Calculated properties

BaPCl (Cc) (-2% biaxial strain in the (001) plane) was studied in r2SCAN, where its volume per atom equals 30.5 Å³/atom.
NiS (Cmc21) (on the lattice of MnS) was studied in PBE, where its ⟨d_NN⟩ equals 2.365 Å and its average Ni-site bond length (4 nearest neighbors) equals 2.378 Å.
Within PBE, MnCuRbS₂ (I4̄m2, tetragonal) (ε_biax = -4.5% in the (001) plane, all other strains zero) (remark: doubtful: the gap is so narrow that the bands may be inverted) is found to have an effective mass of electrons of 1.82 m0.
sinoite (Si₂N₂O) (uniaxial ε_[001] = +2%, ε_⊥ = 0) was studied in MS2, where its effective mass of electrons equals 0.45 m0.